## YTaN$_{2}$ in R$\bar{3}$m, neutral vacant N site, N-rich regime
DFT-r2SCAN results
formation energy: 3.47 eV

## hafnon (HfSiO$_{4}$), neutral vacant Hf site, Hf-rich regime
DFT-r2SCAN results
formation energy: 20.23 eV

## CuScS$_{2}$ in P3m1, neutral vacant S site, S-rich regime
DFT-r2SCAN results
formation energy: 3.31 eV

## Zn$_{3}$Al$_{2}$Te$_{6}$ in C2, neutral vacant Al site, Al-rich regime
r2SCAN+rVV10 results
formation energy: 3.37 eV

## BaIr$_{2}$O$_{6}$ in P$\bar{3}$1m, neutral vacant O site, O-rich regime
DFT-r2SCAN results
formation energy: 2.90 eV

## Ca$_{4}$MgAu in F$\bar{4}$3m, neutral vacant Mg site, Mg-rich regime
DFT-r2SCAN results
formation energy: 1.02 eV

## Zr$_{3}$GeO$_{8}$ in I$\bar{4}$2m, neutral vacant O site, O-rich regime
r2SCANh results
formation energy: 4.48 eV

## Y$_{2}$GaTe in Cmcm, neutral vacant Ga site, Ga-rich regime
DFT-r2SCAN results
formation energy: 2.74 eV